Simulation summary

scalar-relativistic PBE0 predicts that an isolated pair of neutral Tc and Os atoms (lowest electronic state found, relative to the separate atoms) (remark: not checked against measurements) has an interaction potential at an internuclear distance of 0.35 Å of 10860.3 eV, an interaction potential at an internuclear distance of 0.4 Å of 7441.8 eV, an interaction potential at an internuclear distance of 0.45 Å of 5175.7 eV, an interaction potential at an internuclear distance of 0.5 Å of 3652.6 eV, an interaction potential at an internuclear distance of 0.6 Å of 1960.3 eV and an interaction potential at an internuclear distance of 0.7 Å of 1123.3 eV.
scalar-relativistic r2SCAN gives a free pair of neutral potassium and lead atoms (lowest-energy electronic solution found, vs. two non-interacting atoms) (remark: not checked against measurements; lacks spin-orbit coupling, which matters here) an interaction potential at an internuclear distance of 1.6 Å of 20.99 eV, an interaction potential at an internuclear distance of 1.8 Å of 10.42 eV, an interaction potential at an internuclear distance of 2 Å of 5.151 eV, an interaction potential at an internuclear distance of 2.2 Å of 2.301 eV, an interaction potential at an internuclear distance of 2.4 Å of 0.499 eV and an interaction potential at an internuclear distance of 2.6 Å of -0.523 eV.
scalar-relativistic ωB97M-V gives a free pair of neutral carbon and aluminum atoms (lowest-energy electronic solution found, vs. two non-interacting atoms) (remark: not checked against measurements) an interaction potential at an internuclear distance of 0.7 Å of 81.58 eV, an interaction potential at an internuclear distance of 0.8 Å of 52.77 eV, an interaction potential at an internuclear distance of 0.9 Å of 35.13 eV, an interaction potential at an internuclear distance of 1 Å of 23.22 eV, an interaction potential at an internuclear distance of 1.1 Å of 14.81 eV and an interaction potential at an internuclear distance of 1.2 Å of 8.961 eV.
scalar-relativistic CCSD(T) gives a free pair of neutral cobalt and thallium atoms (lowest-energy electronic solution found, vs. two non-interacting atoms) (remark: not checked against measurements; lacks spin-orbit coupling, which matters here) an interaction potential at an internuclear distance of 2.2 Å of -0.394 eV and an interaction potential at an internuclear distance of 2.4 Å of -1.029 eV.
scalar-relativistic LDA predicts that a free pair of neutral fluorine and xenon atoms (lowest-energy electronic solution found, vs. two non-interacting atoms) (remark: not checked against measurements) has an interaction potential at an internuclear distance of 1.1 Å of 46.32 eV, an interaction potential at an internuclear distance of 1.2 Å of 27.60 eV, an interaction potential at an internuclear distance of 1.3 Å of 16.29 eV, an interaction potential at an internuclear distance of 1.4 Å of 9.427 eV, an interaction potential at an internuclear distance of 1.5 Å of 5.206 eV and an interaction potential at an internuclear distance of 1.6 Å of 2.569 eV.
scalar-relativistic CCSD(T) predicts that a free pair of neutral chlorine and strontium atoms (lowest-energy electronic solution found, vs. two non-interacting atoms) (remark: not checked against measurements) has an interaction potential at an internuclear distance of 1.3 Å of 41.43 eV, an interaction potential at an internuclear distance of 1.4 Å of 28.73 eV, an interaction potential at an internuclear distance of 1.5 Å of 19.32 eV, an interaction potential at an internuclear distance of 1.6 Å of 12.40 eV, an interaction potential at an internuclear distance of 1.8 Å of 3.696 eV and an interaction potential at an internuclear distance of 2 Å of -0.817 eV.
scalar-relativistic ωB97M-V predicts that a free pair of neutral argon and lanthanum atoms (lowest-energy electronic solution found, vs. two non-interacting atoms) (remark: not checked against measurements) has an interaction potential at an internuclear distance of 2 Å of 5.525 eV, an interaction potential at an internuclear distance of 2.2 Å of 2.737 eV, an interaction potential at an internuclear distance of 2.4 Å of 1.294 eV, an interaction potential at an internuclear distance of 2.6 Å of 0.589 eV, an interaction potential at an internuclear distance of 2.8 Å of 0.276 eV and an interaction potential at an internuclear distance of 3 Å of 0.144 eV.
scalar-relativistic MP2 predicts that a free pair of neutral potassium and antimony atoms (lowest-energy electronic solution found, vs. two non-interacting atoms) (remark: not checked against measurements) has an interaction potential at an internuclear distance of 2 Å of 4.737 eV, an interaction potential at an internuclear distance of 2.2 Å of 2.599 eV, an interaction potential at an internuclear distance of 2.4 Å of 1.056 eV, an interaction potential at an internuclear distance of 2.6 Å of 0.136 eV and an interaction potential at an internuclear distance of 2.8 Å of -0.483 eV.
scalar-relativistic r2SCAN predicts that a free pair of neutral magnesium and cesium atoms (lowest-energy electronic solution found, vs. two non-interacting atoms) (remark: not checked against measurements) has an interaction potential at an internuclear distance of 3 Å of 0.607 eV, an interaction potential at an internuclear distance of 3.25 Å of 0.291 eV, an interaction potential at an internuclear distance of 3.5 Å of 0.042 eV and an interaction potential at an internuclear distance of 3.75 Å of -0.093 eV.
scalar-relativistic LDA predicts that a homonuclear pair of neutral magnesium atoms in isolation (lowest-energy electronic solution found, vs. two non-interacting atoms) (remark: not checked against measurements) has an interaction potential at an internuclear distance of 0.35 Å of 966.4 eV, an interaction potential at an internuclear distance of 0.4 Å of 692.8 eV, an interaction potential at an internuclear distance of 0.45 Å of 516.4 eV, an interaction potential at an internuclear distance of 0.5 Å of 400.1 eV, an interaction potential at an internuclear distance of 0.6 Å of 263.2 eV and an interaction potential at an internuclear distance of 0.7 Å of 160.3 eV.
scalar-relativistic ωB97M-V gives an isolated pair of neutral Zn and W atoms (lowest electronic state found, relative to the separate atoms) (remark: not checked against measurements; lacks spin-orbit coupling, which matters here) an interaction potential at an internuclear distance of 1 Å of 161.5 eV, an interaction potential at an internuclear distance of 1.1 Å of 101.9 eV, an interaction potential at an internuclear distance of 1.2 Å of 65.15 eV, an interaction potential at an internuclear distance of 1.3 Å of 42.39 eV, an interaction potential at an internuclear distance of 1.4 Å of 28.08 eV and an interaction potential at an internuclear distance of 1.5 Å of 18.81 eV.
scalar-relativistic PBE0 gives a free pair of neutral scandium and indium atoms (lowest-energy electronic solution found, vs. two non-interacting atoms) (remark: not checked against measurements) an interaction potential at an internuclear distance of 0.7 Å of 582.9 eV, an interaction potential at an internuclear distance of 0.8 Å of 353.2 eV, an interaction potential at an internuclear distance of 0.9 Å of 225.3 eV, an interaction potential at an internuclear distance of 1 Å of 149.2 eV, an interaction potential at an internuclear distance of 1.1 Å of 100.8 eV and an interaction potential at an internuclear distance of 1.2 Å of 68.91 eV.
scalar-relativistic ωB97M-V gives a free pair of neutral vanadium and mercury atoms (lowest-energy electronic solution found, vs. two non-interacting atoms) (remark: not checked against measurements) an interaction potential at an internuclear distance of 0.3 Å of 10235.9 eV, an interaction potential at an internuclear distance of 0.35 Å of 6834.4 eV, an interaction potential at an internuclear distance of 0.4 Å of 4667.9 eV, an interaction potential at an internuclear distance of 0.45 Å of 3287.1 eV, an interaction potential at an internuclear distance of 0.5 Å of 2384.1 eV and an interaction potential at an internuclear distance of 0.6 Å of 1322.2 eV.
scalar-relativistic Hartree-Fock gives an isolated pair of neutral Cr and Os atoms (lowest electronic state found, relative to the separate atoms) (remark: not checked against measurements; lacks spin-orbit coupling, which matters here) an interaction potential at an internuclear distance of 1 Å of 135.7 eV, an interaction potential at an internuclear distance of 1.1 Å of 82.81 eV, an interaction potential at an internuclear distance of 1.2 Å of 51.10 eV, an interaction potential at an internuclear distance of 1.3 Å of 32.10 eV, an interaction potential at an internuclear distance of 1.4 Å of 20.63 eV and an interaction potential at an internuclear distance of 1.5 Å of 14.02 eV.
scalar-relativistic Hartree-Fock gives a free pair of neutral gallium and strontium atoms (lowest-energy electronic solution found, vs. two non-interacting atoms) (remark: not checked against measurements) an interaction potential at an internuclear distance of 1.2 Å of 66.16 eV, an interaction potential at an internuclear distance of 1.3 Å of 46.05 eV, an interaction potential at an internuclear distance of 1.4 Å of 32.45 eV, an interaction potential at an internuclear distance of 1.5 Å of 23.17 eV, an interaction potential at an internuclear distance of 1.6 Å of 16.76 eV and an interaction potential at an internuclear distance of 1.8 Å of 9.013 eV.
scalar-relativistic ωB97M-V gives a free pair of neutral bromine and niobium atoms (lowest-energy electronic solution found, vs. two non-interacting atoms) (remark: not checked against measurements) an interaction potential at an internuclear distance of 0.3 Å of 9037.5 eV, an interaction potential at an internuclear distance of 0.35 Å of 6038.9 eV, an interaction potential at an internuclear distance of 0.4 Å of 4202.9 eV, an interaction potential at an internuclear distance of 0.45 Å of 3056.4 eV, an interaction potential at an internuclear distance of 0.5 Å of 2222.5 eV and an interaction potential at an internuclear distance of 0.6 Å of 1184.4 eV.